compound	case	method	remark	mean bond length ⟨r⟩ of the stretching bonds [Å]	interatomic force constant along the bond axis, from the Cartesian Hessian [eV/Å²]	share of the assigned vibration in the band [%]
a-SiO2 surface at a coverage of 4.1 OH/nm²	band of the Si-O stretch of OH bonded to Si (mixed with the bend of OH bonded to Si; motion of the slab's own bonds; the higher in wavenumber of 2 such; one mode per cell) at the reacting site before the step O-H* + Si(nPr)(OMe)3 → O-Si(OMe)3* + C3H8, A_cell = 1.5 nm²	r2SCAN+rVV10	one small patch, and a learned potential made the glass	1.596	32.1	46